DFT results

1. GeSiO₄ [R3̄], gap: G0W0: the Bethe-Salpeter equation (on r2SCAN's bands) S_1 exciton binding energy (BSE) 2.008 eV, E(first bright exciton) − E(S_1) 569 meV, energy of the first non-dark singlet exciton relative to the lowest singlet 497 meV, first bright exciton's total oscillator strength 0.12 per nm³, oscillator strength f of the lowest-energy bright exciton, maximized over light polarization 0.3 per nm³, exciton singlet–triplet splitting 340.9 meV
2. K₃S₂ [Immm]: the Bethe-Salpeter equation (on r2SCAN's bands) S_1 exciton binding energy (BSE) 1.939 eV, E(first bright exciton) − E(S_1) 1394 meV, energy of the first non-dark singlet exciton relative to the lowest singlet 49 meV, first bright exciton's total oscillator strength 0.54 per nm³, oscillator strength f of the lowest-energy bright exciton, maximized over light polarization 1.6 per nm³, exciton singlet–triplet splitting 672.0 meV
3. Cs3BiBr6 [P42/m], gap: HSE06: the Bethe-Salpeter equation (on r2SCAN's bands) S_1 exciton binding energy (BSE) 1.107 eV, E(first bright exciton) − E(S_1) 0.000 meV, energy of the first non-dark singlet exciton relative to the lowest singlet 0.000 meV, first bright exciton's total oscillator strength 0.53 per nm³, oscillator strength f of the lowest-energy bright exciton, maximized over light polarization 1.6 per nm³, exciton singlet–triplet splitting 640.8 meV
4. BiClF₂ [P3̄m1]: the Bethe-Salpeter equation (on r2SCAN's bands) S_1 exciton binding energy (BSE) 0.701 eV, E(first bright exciton) − E(S_1) 0.000 meV, first bright exciton's total oscillator strength 14.43 per nm³, oscillator strength f of the lowest-energy bright exciton, maximized over light polarization 43.3 per nm³, exciton singlet–triplet splitting 151.0 meV
5. K₄H₄O [Amm2]: the Bethe-Salpeter equation (on r2SCAN's bands) S_1 exciton binding energy (BSE) 0.955 eV, E(first bright exciton) − E(S_1) 0.000 meV, first bright exciton's total oscillator strength 1.56 per nm³, oscillator strength f of the lowest-energy bright exciton, maximized over light polarization 4.7 per nm³, exciton singlet–triplet splitting 458.6 meV
6. Ge₃TeF₆ [P1]: the Bethe-Salpeter equation (on r2SCAN's bands) S_1 exciton binding energy (BSE) 0.618 eV, exciton singlet–triplet splitting 326.3 meV
7. Hg2SO4 [P2/c]: the Bethe-Salpeter equation (on r2SCAN's bands) S_1 exciton binding energy (BSE) 0.511 eV, E(first bright exciton) − E(S_1) 168 meV, first bright exciton's total oscillator strength 2.38 per nm³, oscillator strength f of the lowest-energy bright exciton, maximized over light polarization 7.1 per nm³, exciton singlet–triplet splitting 471.5 meV
8. LiNH2 [I-4]: the Bethe-Salpeter equation (on r2SCAN's bands) S_1 exciton binding energy (BSE) 1.180 eV, E(first bright exciton) − E(S_1) 0.000 meV, energy of the first non-dark singlet exciton relative to the lowest singlet 0.000 meV, first bright exciton's total oscillator strength 1.64 per nm³, oscillator strength f of the lowest-energy bright exciton, maximized over light polarization 2.5 per nm³, exciton singlet–triplet splitting 296.2 meV
9. Li₂B₂F₄H₄ [P4̄], gap: G0W0: the Bethe-Salpeter equation (on r2SCAN's bands) S_1 exciton binding energy (BSE) 2.037 eV, E(first bright exciton) − E(S_1) 30 meV, energy of the first non-dark singlet exciton relative to the lowest singlet 30 meV, first bright exciton's total oscillator strength 0.79 per nm³, oscillator strength f of the lowest-energy bright exciton, maximized over light polarization 2.4 per nm³, exciton singlet–triplet splitting 718.3 meV
10. PdMoO4 [P42/m]: the Bethe-Salpeter equation (on r2SCAN's bands) S_1 exciton binding energy (BSE) 1.078 eV, E(first bright exciton) − E(S_1) 907 meV, first bright exciton's total oscillator strength 0.16 per nm³, oscillator strength f of the lowest-energy bright exciton, maximized over light polarization 0.5 per nm³, exciton singlet–triplet splitting 462.9 meV
11. SiO₂H₂F₂ [P2₁/c], gap: G0W0: the Bethe-Salpeter equation (on r2SCAN's bands) S_1 exciton binding energy (BSE) 1.167 eV, E(first bright exciton) − E(S_1) 0.000 meV, energy of the first non-dark singlet exciton relative to the lowest singlet 0.000 meV, first bright exciton's total oscillator strength 0.23 per nm³, oscillator strength f of the lowest-energy bright exciton, maximized over light polarization 0.7 per nm³, exciton singlet–triplet splitting 307.7 meV
12. BaGeO₃ [P1̄], gap: G0W0: the Bethe-Salpeter equation (on r2SCAN's bands) S_1 exciton binding energy (BSE) 0.689 eV, E(first bright exciton) − E(S_1) 236 meV, energy of the first non-dark singlet exciton relative to the lowest singlet 0.000 meV, exciton singlet–triplet splitting 145.4 meV